DFT results

compound; method; remark; d-band centroid of outermost-layer Ru measured from the Fermi level [eV]
pseudomorphic Ru bilayer on the Ir(111) surface; r2SCAN+rVV10; the added element's arrangement is assumed; -1.55